Calculated properties

compound	method	result
Bi2Te2Se on phosphorene	r²SCAN+rVV10	binding energy 16.9 meV/Å²; spacing 3.53 Å; interface dipole -0.0541 eV
fcc Au(100)/orthorhombic Sr3P4(010) interface	r²SCAN+rVV10	shortest distance across 2.48 Å; interface dipole 2.07 eV